{"formula": "ScSr2AsO6", "sg": "Fm-3m, #225", "xc": "r2SCAN", "remark": "without LO-TO splitting", "highest zone-center phonon frequency [cm⁻¹]": 813}
{"formula": "Ag5YBa2S6", "sg": "C2/m, #12", "case": "at 300 K", "xc": "r2SCAN", "frequency below which heat is carried in 100 nm grains (50%) [cm-1]": 44, "frequency below which heat is carried in 100 nm grains (90%) [cm-1]": 149}
{"formula": "InYS2", "sg": "R3m, #160", "xc": "HSE06 + spin-orbit coupling", "undoped Seebeck coefficient with scattering by density of states (900 K) [μV/K]": 803}
{"formula": "Zr3TiS8", "sg": "R-3m", "case": "at 300 K", "xc": "r²SCAN+rVV10", "median speed (heat carriers along the best direction) [km/s]": 3.5, "median lifetime (heat carriers along the best direction) [ps]": 21}
{"formula": "InP5", "sg": "Pmc21, #26", "case": "CB electrons", "xc": "HSE06 + spin-orbit coupling", "Seebeck coefficient at 300 K (doping 1e+18 per cm³) [μV/K]": -456, "Seebeck coefficient at 300 K (doping 1e+19 per cm³) [μV/K]": -264, "Seebeck coefficient at 300 K (doping 1e+20 per cm³) [μV/K]": -104, "Seebeck coefficient at 300 K (doping 1e+21 per cm³) [μV/K]": -59}
{"formula": "Ag5PO4F2", "sg": "Amm2, #38", "case": "holes in the valence band", "xc": "HSE06 + spin-orbit coupling", "Seebeck coefficient at 900 K (doping 1e+18 per cm³) [μV/K]": 760, "Seebeck coefficient at 900 K (doping 1e+19 per cm³) [μV/K]": 563, "Seebeck coefficient at 900 K (doping 1e+20 per cm³) [μV/K]": 365, "Seebeck coefficient at 900 K (doping 1e+21 per cm³) [μV/K]": 166}
{"formula": "CuCdF4", "sg": "I4/mcm", "case": "at 300 K", "xc": "r2SCAN", "frequency below which heat is carried in 100 nm grains (50%) [cm-1]": 65, "frequency below which heat is carried in 100 nm grains (90%) [cm-1]": 243}
{"formula": "ScSb3Te6", "sg": "R-3m, #166", "xc": "r²SCAN+rVV10", "remark": "without LO-TO splitting", "highest zone-center phonon frequency [cm⁻¹]": 215}
{"formula": "Ti8C5", "sg": "R-3m, #166", "xc": "r2SCAN", "electron phonon coupling lambda": 0.18, "three lowest branches share of lambda [%]": 10, "superconducting temperature [K]": 0.00, "superconducting temperature anisotropic [K]": 0.00, "Sommerfeld coefficient with phonon enhancement [mJ/(K² mol of formula units)]": 11, "states of both spins at Fermi level [per eV per atom]": 0.30}
{"formula": "NiAu2InO6", "sg": "C2/c", "xc": "r²SCAN+U and HSE06", "electronic permittivity": 6.74, "ionic permittivity": 4.72, "refractive index": 2.60, "birefringence": 0.647, "reflectance below the gap": 0.197, "electronic polarisability [Å³ per formula unit]": 18.6}
{"formula": "WSnCaO6", "sg": "P-31c, #163", "case": "at 300 K", "xc": "r2SCAN", "lattice thermal conductivity (a) [W/(m K)]": 6.0, "lattice thermal conductivity (b) [W/(m K)]": 6.0, "lattice thermal conductivity (c) [W/(m K)]": 3.0}
{"formula": "PdMn3O8", "sg": "R-3m, #166", "case": "at 300 K", "xc": "r²SCAN+U+rVV10", "median speed (heat carriers along the best direction) [km/s]": 3.7, "median lifetime (heat carriers along the best direction) [ps]": 23}